{"formula": "hexagonal Na6SbBi", "sg": "P-6m2", "case": "keeping the Na6AsBi lattice", "xc": "PBEsol", "mean nearest-neighbour distance [angstrom]": 3.046, "average nearest-neighbor distance at the 11-coordinate Sb site [angstrom]": 3.232}
{"formula": "TiSiO4", "sg": "F-43m", "xc": "HSE06", "calculated band-gap energy [eV]": 5.65}
{"formula": "monoclinic Ta5W3", "sg": "P2/m", "xc": "PET-MAD-S 1.6 (machine-learned potential)", "remark": "without LO-TO splitting", "highest-frequency Γ mode without LO–TO splitting [1/cm]": 157}
{"formula": "tetragonal VTaC2", "sg": "P4/mmm", "xc": "PBEsol", "Debye temperature derived from elastic moduli [K]": 708.5}